First-principles data

1. monoclinic Sr3Si2As4 in C2/c: r2SCAN formation energy -1.01 eV/atom
2. rhombohedral ordered Sn0.1Si0.4Ge0.5 in R3m: PBEsol formation energy 0.06 eV/atom
3. cubic Cs4Pb3GeBr12 in Im-3m: r2SCAN formation energy -1.52 eV/atom
4. Ta7Mn6C8 in P6/m: PBE formation energy 0.04 eV/atom
5. trigonal ordered TiS1.5Se0.5 in P3m1: PBE+D3(BJ) formation energy -1.36 eV/atom
6. Fe2CoPt in P4mm: PBE (remark: doubtful: it includes the strain energy of another functional's geometry) formation energy -0.12 eV/atom
7. trigonal Ga2AlSbAs2 in P3m1: PBEsol formation energy -0.25 eV/atom
8. tetragonal PtCu2 in I4/mmm: PET-OMat-S (machine-learned potential) formation energy -0.12 eV/atom
9. orthorhombic HoCr2Al10 in Cmcm: PBE formation energy -0.20 eV/atom
10. PbCdSe2 in R-3m: TPSS formation energy -0.56 eV/atom
11. hexagonal Na2CuSbO4 in P-6m2: PBE+D4 (remark: doubtful: it includes the strain energy of another functional's geometry) formation energy -1.10 eV/atom
12. HfTiSe4 in P21/m: MACE-MPA-0 (machine-learned potential) formation energy -1.09 eV/atom
13. hexagonal ordered InGa0.5Al0.5O3 in P-6m2: PBE+D3 formation energy -2.02 eV/atom
14. tetragonal Sr3Ti2HfO9 in P4/mmm: LDA formation energy -3.83 eV/atom
15. rhombohedral LuTlSeTe in R3m: MACE-MPA-0 (machine-learned potential) formation energy -1.20 eV/atom
16. tetragonal CePtGa3 in I-4m2: SevenNet-l3i5 (machine-learned potential) formation energy -0.69 eV/atom